Simulation summary

DFT (r2SCAN) gives C₃S₆Ta₆Ti (#12) a logarithmic volume derivative of the magnetic moment of 1.92 and a K of 119 GPa. DFT (r2SCAN) predicts that AlLa₄Sn₃ (#25) has a logarithmic volume derivative of the magnetic moment of -0.62 and a K of 57.0 GPa. DFT (r2SCAN) predicts that Ba4SrIn6 (P-6m2) has a logarithmic volume derivative of the magnetic moment of 0.57 and a K of 28.4 GPa. DFT (r2SCAN) gives FeIr₅ (#8) a logarithmic volume derivative of the magnetic moment of 0.79 and a K of 328 GPa. DFT (r2SCAN) predicts that MnPdZn₂ (#139) has a logarithmic volume derivative of the magnetic moment of 0.40 and a K of 124 GPa. DFT (r2SCAN) predicts that Ti5MoAl2 (I4/mmm) has a logarithmic volume derivative of the magnetic moment of 1.08 and a K of 129 GPa. DFT (r2SCAN) predicts that Ag₅Ca₃F₁₂ (#189) has a logarithmic volume derivative of the magnetic moment of -0.03 and a K of 67.2 GPa. DFT (r2SCAN) predicts that CoSiTb (#129) (remark: 4f moments left out) has a logarithmic volume derivative of the magnetic moment of 2.06 and a K of 93.6 GPa. DFT (r2SCAN) predicts that LaMn2C2 (Fddd) has a logarithmic volume derivative of the magnetic moment of 2.63 and a K of 115 GPa. DFT (r2SCAN) gives BFe₂Ga₂La (#123) a logarithmic volume derivative of the magnetic moment of 1.24 and a K of 105 GPa. DFT (r2SCAN) gives Pr₅Si₃ (#140) (remark: 4f moments left out) a logarithmic volume derivative of the magnetic moment of 1.05 and a K of 56.3 GPa. DFT (r2SCAN) predicts that Fe₃Ge₂ (#166) has a logarithmic volume derivative of the magnetic moment of 1.11 and a K of 122 GPa. DFT (r2SCAN) gives FeIn₈La₂ (#123) a logarithmic volume derivative of the magnetic moment of 0.67 and a K of 57.3 GPa. r2SCAN+rVV10 gives FeNbTe₂ (#14) a logarithmic volume derivative of the magnetic moment of 0.59 and a K of 31.2 GPa. r2SCAN+U predicts that La₄Mn₆O₁₉ (#197) has a logarithmic volume derivative of the magnetic moment of 0.50 and a K of 150 GPa. DFT (r2SCAN) gives AlHfInSc (#99) a logarithmic volume derivative of the magnetic moment of 2.03 and a K of 91.7 GPa.